compound & functional & result \\
\hline
SiHCl adsorbed on Mo(321) & rev-vdW-DF2 & d$_{min}$(Si–Mo), adsorbate Si to surface Mo 2.52 Å; d$_{min}$(H–Mo), adsorbate H to surface Mo 1.87 Å; adsorbate Si–H bond length 1.70 Å; adsorbate Si–Cl bond length 2.14 Å \\
SiF adsorbed on Si-terminated Mo5Si3(110) & rev-vdW-DF2 & d$_{min}$(Si–Mo), adsorbate Si to surface Mo 2.40 Å; nearest-neighbor distance from adsorbate Si to surface Si 2.71 Å; adsorbate F–Si bond length 1.61 Å \\